Computed values

| compound | case | theory | remark | result |
|---|---|---|---|---|
| methylated a-SiO2 slab modeling SiOCH, bearing 2.8 Si-CH3 groups and 1.4 OH groups per nm² | reaction O-H* + Ru(EtCp)2 → O-Ru(EtCp)* + EtCpH (Ru(EtCp)2 = bis(ethylcyclopentadienyl)ruthenium) at a full inhibitor layer of (dimethylamino)dimethyl(octyl)silane (bound by SiMe2(nOct)(NMe2) + H* → SiC10H23* + C2H7N; 0.7 per nm²), cell footprint 1.45 nm², gas pressure set to 10 Pa | transition-state theory on optB88-vdW//r²SCAN+rVV10 | not checked against measurements; one patch of a glass that a learned potential made; the slab may have a lower form; with estimated vibrations | activation energy for reaction out of the adsorbed state from the Arrhenius equation at 250 °C 2.00 eV; decadic logarithm of the rate coefficient in s⁻¹ for reaction out of the adsorbed state at 250 °C -6.1; log10(k_rev/s⁻¹) at 250 °C 7.0; −kB d ln k_des/d(1/T) of the gaseous product at 250 °C 1.72 eV; lg(k_des/s⁻¹) for gaseous product desorption, T = 250 °C 2.6; log10 of the reaction probability per surface collision at 250 °C -20.9 |
| amorphous HfO2 surface with an OH density of 6.7 nm⁻² | reaction Hf(NO3)4 → Hf(NO3)3* + NO3*, cell footprint 1.19 nm², gas pressure set to 10 Pa | transition-state theory on rev-vdW-DF2//r²SCAN+rVV10 | this method missed its lab check on sticking probabilities; a higher saddle may lie on the way; a lower, reacted state exists; one patch of a glass that a learned potential made | activation energy for reaction out of the adsorbed state from the Arrhenius equation at 250 °C 0.29 eV; decadic logarithm of the rate coefficient in s⁻¹ for reaction out of the adsorbed state at 250 °C 10.9; log10(k_rev/s⁻¹) at 250 °C 8.0; log10 of the gross forward rate per site in s⁻¹ at 250 °C, not corrected for the reverse reaction 4.0 |
| amorphous Al2O3 surface with an OH density of 7.2 nm⁻² | reaction O-H* + HfCp2Me2 → O-Hf(C5H5)2Me* + CH4 (HfCp2Me2 = bis(cyclopentadienyl)dimethylhafnium), cell footprint 1.11 nm², gas pressure set to 10 Pa | transition-state theory on optB88-vdW//r²SCAN+rVV10 | r2SCAN+rVV10 missed its lab check on sticking probabilities; includes a surface proton's move; one patch of a glass that a learned potential made; the slab has a lower form | activation energy for reaction out of the adsorbed state from the Arrhenius equation at 250 °C 0.13 eV; decadic logarithm of the rate coefficient in s⁻¹ for reaction out of the adsorbed state at 250 °C 11.8 |
| clean W(110) | reaction HfCp(NMe2)3 → C11H22HfN3* + H* (by C-H scission; HfCp(NMe2)3 = (cyclopentadienyl)tris(dimethylamido)hafnium) at a full inhibitor layer of butanal (bound by butanal → C4H7O* + ½ H2; 4.0 per nm²), less one molecule per cell,, cell footprint 1.48 nm², gas pressure set to 10 Pa | transition-state theory on r²SCAN+rVV10 | not checked against measurements; with estimated vibrations | activation energy for reaction out of the adsorbed state from the Arrhenius equation at 250 °C 0.34 eV; base-10 logarithm of the Arrhenius A factor for reaction from the adsorbed precursor state in s⁻¹ at 250 °C 8.2; decadic logarithm of the rate coefficient in s⁻¹ for reaction out of the adsorbed state at 250 °C 5.0; log10 of the reaction probability per surface collision at 250 °C -5.1 |